crystal, space group, method, result
Y2Pt2Ag, P4/mbm, r2SCAN, yttrium 4d occupation number per atom 2.0; centroid of the occupied Y 4d PDOS (EF = 0) -3.03 eV; platinum 5d occupation number per atom 9.1; centroid of the occupied Pt 5d PDOS (EF = 0) -3.44 eV; silver 4d occupation number per atom 9.8; centroid of the occupied Ag 4d PDOS (EF = 0) -4.80 eV
Hf3CrB7, Cmcm, r2SCAN, hafnium 5d occupation number per atom 3.0; centroid of the occupied Hf 5d PDOS (EF = 0) -3.89 eV; chromium 3d occupation number per atom 5.1; centroid of the occupied Cr 3d PDOS (EF = 0) -2.90 eV; boron 2p occupation number per atom 2.5; centroid of the occupied B 2p PDOS (EF = 0) -5.21 eV
Ba2Ag3In4Al, "P-4m2, tetragonal", r2SCAN, barium 5p occupation number per atom 6.0; centroid of the occupied Ba 5p PDOS (EF = 0) -13.72 eV; silver 4d occupation number per atom 9.8; centroid of the occupied Ag 4d PDOS (EF = 0) -4.96 eV; indium 5s occupation number per atom 1.4; centroid of the occupied In 5s PDOS (EF = 0) -5.39 eV
La6IrZn5, "Cmmm, orthorhombic", r2SCAN, zinc 3d occupation number per atom 9.9; centroid of the occupied Zn 3d PDOS (EF = 0) -7.24 eV
RbTl2TaI8, "P2/m, monoclinic", r2SCAN+rVV10, rubidium 4p occupation number per atom 6.0; DOS-weighted average of E − E_VBM over occupied Rb 4p states -10.79 eV; thallium 6s occupation number per atom 1.9; DOS-weighted average of E − E_VBM over occupied Tl 6s states -4.35 eV; thallium 6p occupation number per atom 1.1; tantalum 5d occupation number per atom 3.6
La5Si3O, P63/mcm, r2SCAN, oxygen 2p occupation number per atom 4.8; centroid of the occupied O 2p PDOS (EF = 0) -4.78 eV
C5H8N6OS2, "P-1, triclinic", r2SCAN+rVV10, carbon 2p occupation number per atom 2.3; DOS-weighted average of E − E_VBM over occupied C 2p states -6.22 eV; hydrogen 1s occupation number per atom 0.5; DOS-weighted average of E − E_VBM over occupied H 1s states -6.99 eV; oxygen 2p occupation number per atom 4.7; DOS-weighted average of E − E_VBM over occupied O 2p states -4.02 eV
CaHf15O31, "P1, triclinic", r2SCAN, hafnium 5d occupation number per atom 1.7; DOS-weighted average of E − E_VBM over occupied Hf 5d states -3.43 eV; oxygen 2p occupation number per atom 5.0; DOS-weighted average of E − E_VBM over occupied O 2p states -2.40 eV